δ-CW, uniaxial strain ε = +2.4% along [11̄00]; HSEsol; calculated band gap: 0.00 eV [experimental value: unstrained CW (P-6m2): band gap = 0 eV (a metal, no gap)]
monoclinic As₄CdGa₄Se [Cm]; B3LYP; calculated band gap: 1.34 eV
MgAu2SiSe4 [I-42m]; DFT (r2SCAN) (remark: doubtful: the gap is so narrow that the bands may be inverted); mean electron effective mass: 0.05 electron masses
orthorhombic ReS₆Se₂Ta₃ [Imm2], biaxially strained by +3% in the (010) plane, cell otherwise fixed; DFT (r2SCAN); density of states within about 0.4 eV of the Fermi level: 0.381 states/eV per atom
BaEu2Cu6Al3 [C2/m]; HSE12s; net magnetic moment: 1.27 μB per atom
monoclinic O₈SnSr₂Ti₂ [C2/m]; LC-ωPBE; calculated smallest direct gap: 10.35 eV
orthorhombic Mo₆RuW₅ [Immm]; DFT (LDA); density of states within about 0.4 eV of the Fermi level: 0.787 states/eV per atom
HfTa [Pm-3m], -1.5% biaxial strain in the (001) plane; hybrid DFT (HSE06); density of states within about 0.2 eV of the Fermi level: 1.578 states/eV per atom; mean Fermi velocity: 4.632 10⁵ m/s; mean in-plane stress, positive in tension: 1.643 GPa
hexagonal HgSeSnTe [P6₃mc], pressurized to 4.5 GPa; LAK (remark: doubtful: so small a gap may close between the k-points); onset of strong absorption (10 per μm): 1.556 eV; reflectance at 589 nm: 39.63 %; refractive index at 589 nm: 3.810; extinction coefficient at 589 nm: 1.452; refractive index at 193 nm: 1.632; extinction coefficient at 193 nm: 2.165
rhombohedral PtS₃Se₃Zr₂ [R3]; r²SCAN+D3(BJ); density: 5.702 g/cm³; mean distance to the nearest neighbour: 2.500 Å; lattice constant a: 6.276 Å; lattice constant c: 18.20 Å; mean distance from the Pt site to its 6 nearest neighbours: 2.495 Å
trigonal As₂Cu₂Er [P3̄m1]; DFT-PBEsol; volume: 17.9 Å³ per atom
tetragonal CuInMg₂S₄ [I4̄2m]; DFT-PBEsol; formation energy: -0.96 eV per atom
beta-PbO [Pbcm], -1.6% uniaxial strain along [001]; HSE06+BSE; refractive index at 589 nm with excitons: 2.846 [experimental value: unstrained PbO (massicot, Pbcm): refractive index = 2.61 (at 589 nm)]
monoclinic C₈H₇NTe₂ [P2₁]; r²SCAN+D4; volume: 13.2 Å³ per atom
orthorhombic CrO₂Zn [Cmmm]; EV93; largest spin moment on one atom: 3.485 μB
tetragonal BiCuIn₈Ni₂ [P422]; vdW-DF2; density of states within about 0.4 eV of the Fermi level: 0.618 states/eV per atom